Computed values

optB86b-vdW on r2SCAN geometries run on ruthenium aluminide [Pm3̄m], vacancy-mediated Si diffusion, substitutional on the Al site, paired with V_Al (remark: the same calculation in r2SCAN missed its lab check; a structure wasn't relaxed in its final electronic state; an upper bound; the vacancy wasn't relaxed in its final electronic state) finished: Q at fixed vacancy concentration = 2.92 eV
B2GP-PLYP-D3(BJ)//ωB97X-D3(BJ) run on gaseous HfCl3(OSiMe3), name: trichloro(trimethylsiloxo)hafnium (remark: not checked against measurements) finished: IE_v = 10.66 eV, IP_ad = 9.56 eV, AEA = 0.63 eV, anion VDE = 2.09 eV
B2GP-PLYP-D3(BJ)//ωB97X-D3(BJ) run on gas-phase dissociative ionization e⁻ + SnMe(OMe)2 → Sn(OMe)2 + CH3⁺ + 2 e⁻ (remark: not checked against measurements) finished: thermochemical onset at 0 K = 10.43 eV
DD-RSH-CAM run on YAG (YAG) [Ia3̄d], P at the Y position (remark: a further charge may be stable) finished: highest stable charge q = 2 e, minimum stable charge q_min = 0.00 e
r2SCAN meta-GGA run on low-density amorphous InGaZnO₄ (5.53 g/cm³), Ga atom (bonded to 5 O; 2.97 Å from the defect) at an O vacancy holding one H (charge -1; as H on metal; the missing O was bonded to 3 In and 1 Ga; nearest metals Ga at 1.9 Å, In at 2.6 Å, In at 2.7 Å, In at 3.1 Å and Ga at 3.2 Å) (remark: not checked against measurements; a learned potential made the glass; metals trap two of the electrons, and in HSE06 such forms are almost never as stable as charge +1; includes a lasting rearrangement of the glass; without the cell's charged background, about 0.2 eV higher per unit of positive charge; with the core hole its sign may differ) finished: initial-state ΔBE(Ga 1s) vs. the Ga mean in the defect-free film = 0.01 eV, Ga 1s binding energy shift without final-state effects, relative to the same atom in the absence of the defect = -0.19 eV
ωB97X-D3(BJ) run on gaseous Mg(O2CH)2⁻, doublet, anion of: bis(formato)magnesium (remark: the ion is at best metastable) finished: Hirshfeld charge on Mg = 0.07 e, Hirshfeld charge on each formato ligand = -0.54 e, unpaired spin population on magnesium from Hirshfeld analysis = 0.85, Hirshfeld spin population on each formato ligand = 0.08
r2SCAN+rVV10 run on clean W(110), HfCl4 adsorbed on a full inhibitor layer of trimethoxy(phenyl)silane (bound by SiPh(OMe)3 → SiC9H13O3* + ½ H2; 1.3 per nm²), less one molecule per cell,, 1.48 nm² surface unit cell (remark: not checked against measurements) finished: energy change on adsorption of the intact molecule (negative if bound) = -3.14 eV
RPBE on rescaled rev-vdW-DF2 geometries run on B in place of one N atom 0.8 Å below the N-terminated ε-TaN(10-11) surface (remark: the same calculation in rev-vdW-DF2 missed its lab check on pure metals) finished: substitution energy (B taken from gaseous BH3 minus 3/2 H2, N returned to gaseous NH3 minus 3/2 H2) = 0.45 eV, segregation energy relative to the equivalent site 4.8 Å below the surface (negative if this site is favored) = -0.10 eV
HSE06+rVV10 on r2SCAN+rVV10 geometries run on single Au adatom on suspended single-layer 1H-MoS₂ in which one vertical S pair is replaced by O, initial adsorption site, periodic layer of 81 atoms per supercell finished: highest occupied eigenvalue aligned to the electrostatic vacuum potential on the atom's side = -5.32 eV, energy of the lowest unoccupied state referenced to the atom-side vacuum level = -4.44 eV
HSE06 hybrid DFT run on bixbyite indium oxide, Al at the In position, charge +1, spin 1/2, on the In site with 6 O at a mean 2.19 Å, about C2 symmetry, nucleus: O with 1 Al at 1.93 Å and 2 In at 2.33 to 2.34 Å, with the most spin, mean of 2 alike finished: ¹⁷O hyperfine coupling (A_xx + A_yy + A_zz)/3 = -62.2 MHz, ¹⁷O anisotropic HFCC A_aniso (A∥ = A_iso + 2A_aniso) = -74.5 MHz, ¹⁷O C_Q = -7.20 MHz, EFG asymmetry parameter η = 0.09, net unpaired spin inside the atomic Voronoi polyhedron = 0.469 electrons, s-orbital spin population in the atom's PAW sphere = 0.011 electrons
r2SCAN+rVV10 run on Me2AlCl on germanium(100)-(2×1) with one Cl atom on each dimer atom, molecularly adsorbed at 0.78 per nm² (remark: not checked against measurements; counts from the monomer, though the vapour can be largely dimers; at best metastable, as a reacted form is lower in r2SCAN+rVV10) finished: adsorption energy, negative when adsorption is favourable = -0.57 eV
RPBE on r2SCAN geometries run on additional molybdenum atom in the amorphous Ti₃₇Al₂₇C₃₆ matrix, starting positions at the largest voids, after relaxation, mean over sites (remark: the same calculation in r2SCAN missed its lab check; a learned potential made the glass; single hops understate the barrier to diffusion) finished: single-hop diffusion barrier, easiest hop = 1.50 eV, E_sol at the TS of the minimum-barrier hop (vs. bulk Mo) = 1.80 eV
DFT (PBEsol) run on Pca2₁ ZrO₂ with Ge on 3.12% and Ti on 3.12% of the cation sites, 0 GPa, Zr₃₀GeTiO₆₄ quasirandom supercell, single configuration (remark: not checked against measurements) finished: mean optical dielectric constant = 5.55
optB88-vdW//rev-vdW-DF2 run on Mo5Si3 [I4/mcm], (100) surface, outer planes as cut: Mo2/Si2/Mo2/Mo2Si2 at depths of 0.0/0.6/1.4/2.2 Å, axes: 9.7 × 9.7 × 4.9 Å (remark: not checked against measurements) finished: E_vac − E_F = 4.8 eV
r2SCAN meta-GGA run on NiAl [Pm-3m], free-standing 1.82 nm thick (110) film, 9 atomic layers, with 8.6 H atoms/nm² adsorbed in an ordered layer on the top face, 300 K, current along [001] (remark: not checked against measurements) finished: ballistic Landauer conductance per width = 18.4 G₀/nm, G_ballistic/A = 0.784 ×10¹⁵ S/m², ballistic conductance per unit area relative to bulk = 0.794, CRTA conductivity divided by the bulk value at identical τ = 0.615, ballistic conductance ratio G/G_clean (same crystallographic direction) = 0.803
transition-state theory on r2SCAN+rVV10 (no better than guessing on published processes) run on bare W(110) vs. a-Al₂O₃ (7.2 OH/nm²), initial uptake of tetrakis(dimethylamido)hafnium after the inhibitor acetic acid (100 Pa; a layer with a one-molecule gap in each cell wherever it stays), under 10 Pa of precursor (remark: this method missed its lab check on sticking probabilities; first steps on ideal surfaces, not a film's selectivity; one patch of a glass that a learned potential made; the slab has a lower form; this approach missed its lab check on selectivity; uptake on Al2O3 may be too low; uptake on W(110) is rough) finished: log10 of the uptake rate ratio of W(110) to Al₂O₃ at 150 °C = -9.9, log10 of the uptake rate ratio of W(110) to Al₂O₃ at 250 °C = -8.0